DFT results

When the In PKA in ordered In0.5Ga0.5As (CuAu-ordered zinc blende structure, bonded to 4 As, 144-atom cell at 0 K, kicked along [1 0.68 -0.52], 62° from pointing at a bonded neighbour, on a line that passes 1.3 Å from the As atom 4.7 Å ahead, one trajectory after a recoil of 10.9 eV) is calculated with r2SCAN molecular dynamics, the time of maximum E_pot is 221.4 fs, the distance between the recoiling atom and its original site at the time of maximum PE is 4.07 Å, the closest approach between any two arsenic atoms in the cell is 3.15 Å, the As–Ga distance of closest approach in the simulation cell is 2.23 Å, the As–In distance of closest approach in the simulation cell is 2.33 Å and the closest approach between any two gallium atoms in the cell is 3.42 Å.

We ran r2SCAN molecular dynamics on the Te PKA in Sb2Te3 (diantimony tritelluride) (tetradymite structure, bonded to 6 Sb, 140-atom cell at 0 K, at r2SCAN+rVV10's lattice, kicked about 3° off [0001], 48° from pointing at a bonded neighbour, on a line that passes 2.4 Å from the Sb atom 2.1 Å ahead, one trajectory after a recoil of 10.9 eV) and found that its time of maximum E_pot is 220.7 fs, its distance between the recoiling atom and its original site at the time of maximum PE is 3.97 Å, its closest approach between any two antimony atoms in the cell is 3.65 Å, its Sb–Te distance of closest approach in the simulation cell is 2.47 Å and its closest approach between any two tellurium atoms in the cell is 2.75 Å.

We ran r2SCAN molecular dynamics on a recoiling O atom in SiO2 (α-quartz structure, bonded to 2 Si, 180-atom cell at 0 K, kicked about 3° off [10-10], 28° from pointing at a bonded neighbour, on a line that passes 0.8 Å from the Si atom 1.4 Å ahead, one trajectory after a recoil of 35.7 eV) and found that its time of maximum E_pot is 43.4 fs, its distance between the recoiling atom and its original site at the time of maximum PE is 3.36 Å, its closest approach between any two oxygen atoms in the cell is 1.61 Å, its O–Si distance of closest approach in the simulation cell is 1.12 Å and its closest approach between any two silicon atoms in the cell is 2.38 Å.

When the Si PKA in Si3N4 (trisilicon tetranitride) (β-Si3N4 structure, bonded to 4 N, 182-atom cell at 0 K, kicked along [-0.54 0.06 0.49 -1], 34° from pointing at a bonded neighbour, on a line that passes 0.3 Å from the Si atom 3.0 Å ahead, one trajectory after a recoil of 97.2 eV) is calculated with r2SCAN molecular dynamics, the time of maximum E_pot is 63.1 fs, the distance between the recoiling atom and its original site at the time of maximum PE is 4.06 Å, the closest approach between any two nitrogen atoms in the cell is 1.25 Å, the N–Si distance of closest approach in the simulation cell is 1.17 Å and the closest approach between any two silicon atoms in the cell is 1.38 Å.